DFT results

## tetragonal Ta4VMo (I4/mmm)
r²SCAN results
transverse acoustic velocity vT in polycrystalline form: 2.072 km s⁻¹
θD from the mean sound velocity: 271.2 K

## Ta10IrPd (P-1)
SevenNet-0 (machine-learned potential) results
transverse acoustic velocity vT in polycrystalline form: 1.225 km s⁻¹
θD from the mean sound velocity: 159.2 K

## tetragonal Mn5Si (P4/mmm)
GGA-PBEsol results
transverse acoustic velocity vT in polycrystalline form: 4.018 km s⁻¹
θD from the mean sound velocity: 609.3 K

## SrAgBiSe3 (P21/m)
GGA-PBEsol results
transverse acoustic velocity vT in polycrystalline form: 1.794 km s⁻¹
θD from the mean sound velocity: 199.9 K